When KTlSnF$_{6}$ in No. 163 is calculated with DFT (r2SCAN), the nearest neighbours (Sn–F) is 1.98 Å, the nearest neighbours (K–F) is 2.68 Å and the nearest neighbours (Tl–F) is 2.78 Å.
When K$_{3}$BaI$_{4}$ in No. 194 is calculated with r2SCAN+rVV10, the energy above hull is 5 meV/atom, the cohesive energy is 3.01 eV/atom, the density is 3.69 g/cm³ and the formation energy with spin-orbit coupling is -1.644 eV/atom.
When La$_{3}$Au$_{4}$Si$_{2}$ in No. 12 is calculated with DFT (r2SCAN), the interband ε2 (0.5 eV) is 30, the interband ε2 (0.75 eV) is 35, the interband ε2 (1 eV) is 35, the interband ε2 (1.25 eV) is 31, the interband ε2 (1.5 eV) is 26 and the interband ε2 (2 eV) is 14.
We ran DFT (r2SCAN) on SrZn2Si2 in P4/nmm and found that its unscreened plasma energy of free electrons is 4.92 eV, its least unscreened plasma energy over polarisations is 1.78 eV, its lowest plasmon is 13.78 eV, its sunlight absorbed by an opaque piece is 46 %, its daylight through a 10 nm film is 22 % and its width of hyperbolic range is 0.53 eV.